Crystal & Symmetry & Case & Theory & Remark & Result \\
\hline
tetragonal Zr-Pt-Ga-Bi compound Zr$_{2}$Pt$_{2}$GaBi & I$\bar{4}$2d, tetragonal & - & DFT (r2SCAN) & - & isochoric specific heat at 298 K 0.168 J/(g K) \\
Na3AgS2 & Ibam & - & DFT (r2SCAN) & - & rms displacement at 298 K (Na, a) 0.142 Å; rms displacement at 298 K (Na, b) 0.146 Å; rms displacement at 298 K (Na, c) 0.138 Å; rms displacement at 298 K (Ag, a) 0.135 Å; rms displacement at 298 K (Ag, b) 0.131 Å; rms displacement at 298 K (Ag, c) 0.236 Å \\
BiIn2Se4 & P4/nnc & - & r2SCAN+rVV10 & - & mean phonon frequency (Bi) 73 cm-1; mean phonon frequency (In) 123 cm-1; mean phonon frequency (Se) 136 cm-1 \\
orthorhombic RbB$_{3}$O$_{5}$ & P2$_{1}$2$_{1}$2$_{1}$, orthorhombic & - & DFT (r2SCAN) & - & strongest Raman line 213 cm-1; strongest Raman line percent of area 13; strongest Raman line efficiency 8.7 ×10⁻⁹ per cm per sr; total Raman efficiency 65 ×10⁻⁹ per cm per sr; mean electronic permittivity 2.34 \\
trigonal nickel niobium oxide (NiNb$_{2}$O$_{6}$) & P321, trigonal & - & r2SCAN+U & - & mean phonon frequency (Ni) 226 cm-1; mean phonon frequency (Nb) 242 cm-1; mean phonon frequency (O) 444 cm-1 \\
monoclinic yttrium scandium oxide (Y$_{7}$ScO$_{12}$) & C2/c, monoclinic & - & DFT (r2SCAN) & - & highest mode slope 5.5 cm-1/GPa; highest mode Gruneisen parameter 1.39; least Gruneisen parameter of modes from 50 cm-1 -0.7; bulk modulus 151 GPa \\
Suzuki phase Li$_{6}$MgBr$_{8}$ & - & holes & r2SCAN + SOC & - & Seebeck coefficient at 900 K (doping 1e+18 per cm³) 793 μV/K; Seebeck coefficient at 900 K (doping 1e+19 per cm³) 594 μV/K; Seebeck coefficient at 900 K (doping 1e+20 per cm³) 396 μV/K; Seebeck coefficient at 900 K (doping 1e+21 per cm³) 204 μV/K \\
Dy2O2S & P-3m1 & - & DFT (r2SCAN) & - & highest polar longitudinal frequency 560 cm-1 \\
rhombohedral Sr$_{2}$NCl & R$\bar{3}$m, rhombohedral & holes & HSE06 + SOC & The holes are so heavy that they may hop rather than move in bands, which the calculation assumes & Seebeck coefficient at 600 K (doping 1e+18 per cm³) 941 μV/K; Seebeck coefficient at 600 K (doping 1e+19 per cm³) 743 μV/K; Seebeck coefficient at 600 K (doping 1e+20 per cm³) 545 μV/K; Seebeck coefficient at 600 K (doping 1e+21 per cm³) 348 μV/K \\
Cu2InGaSe4 & I-42m & holes & r2SCAN + SOC & The undoped crystal's own electrons and holes change the coefficient by 10 μV/K or more up to 10¹⁹ per cm³ at 300 K, up to 10¹⁹ at 600 K and up to 10²⁰ at 900 K, and the second set's often at heavier doping and lower temperature too. Those values, of which some even have their sign reversed, hang on the gap, and on giving electrons and holes the same relaxation time. r2SCAN usually makes a gap too narrow. HSE06 gives these bands a gap of 0.78 eV & Seebeck coefficient at 300 K (doping 1e+18 per cm³) 32 μV/K; Seebeck coefficient at 300 K (doping 1e+19 per cm³) 311 μV/K; Seebeck coefficient at 300 K (doping 1e+20 per cm³) 165 μV/K; Seebeck coefficient at 300 K (doping 1e+21 per cm³) 65 μV/K \\
bromellite (BeO) & - & conduction-band electrons & r2SCAN + SOC & - & Seebeck coefficient at 900 K (doping 1e+18 per cm³) -570 μV/K; Seebeck coefficient at 900 K (doping 1e+19 per cm³) -373 μV/K; Seebeck coefficient at 900 K (doping 1e+20 per cm³) -186 μV/K \\
orthorhombic ordered MgTe$_{0.75}$S$_{0.25}$ & Pmm2, orthorhombic & - & r2SCAN+rVV10 and r2SCAN & - & mean longitudinal polar phonon 40 meV \\
trigonal magnesium zinc fluoride (MgZn$_{2}$F$_{6}$) & P$\bar{3}$1m, trigonal & temperature: 300 K & DFT (r2SCAN) & - & cubic forces at classical thermal displacements percent of harmonic 20; four phonon percent of heat carrying phonons scattering 7; tunnelling percent of conductivity 8 \\
tetragonal ZnAl$_{2}$GeN$_{4}$ & I$\bar{4}$2m, tetragonal & temperature: 600 K & DFT (r2SCAN) & - & frequency below which heat is carried (50%) 100 cm-1; frequency below which heat is carried (90%) 295 cm-1 \\
LaInTeO6 & P-31c & at 300 K & DFT (r2SCAN) & - & cubic forces at classical thermal displacements percent of harmonic 14; four phonon percent of heat carrying phonons scattering 4; tunnelling percent of conductivity 5 \\
monoclinic Te$_{3}$Se$_{4}$ & C2/m, monoclinic & - & r2SCAN+rVV10 & - & nearest neighbours (Te–Se) 2.65 Å \\